transition-state theory on rev-vdW-DF2//r2SCAN+rVV10 predicts that the reaction H* + H* → H2(g) (recombinative desorption) with one atom from each of two neighbouring top atoms that aren't dimerised (GeH-H and GeH-H) on H-covered Si(001)-2×1, with its top three layers of Ge (2.36 nm² cell) (remark: r2SCAN+rVV10 missed its lab check on barriers; a lower path may exist) has a log10(k/s⁻¹) at 400 °C of 1.0, a log10(k/s⁻¹) at 600 °C of 4.4, a log10(k/s⁻¹) at 800 °C of 6.6 and a log10(k/s⁻¹) at 1000 °C of 8.0.

transition-state theory on r2SCAN+rVV10 predicts that the reaction H* + H* → H2(g) (recombinative desorption; both atoms leave one Ge atom) with both atoms from the first of two neighbouring top atoms that aren't dimerised (GeH-H and GeH-H) on H-covered Si(001)-2×1 (2.36 nm² cell) (remark: this method missed its lab check on barriers) has a log10(k/s⁻¹) at 400 °C of 1.7, a log10(k/s⁻¹) at 600 °C of 4.4, a log10(k/s⁻¹) at 800 °C of 6.2 and a log10(k/s⁻¹) at 1000 °C of 7.4.

transition-state theory on RPBE//r2SCAN+rVV10 gives the etch step (*O)3Ge(OH) + HF(g) + H2O(g) → (*O)3GeF + H2O(g) + H2O(g) (HF replacing OH, with H2O as the proton's relay; Ge in place of the reacting Si atom) on α-cristobalite SiO2(101) with 4.9 single silanols per nm² (1.63 nm² cell) (remark: r2SCAN+rVV10 missed its lab check on barriers; a lower path may exist; the products lie above the transition state) a log₁₀[k(25 °C)/s⁻¹] for reaction from the adsorbed complex of -2.3, a log₁₀[k(250 °C)/s⁻¹] for reaction from the adsorbed complex of 3.8 and a log₁₀[k(600 °C)/s⁻¹] for reaction from the adsorbed complex of 7.0.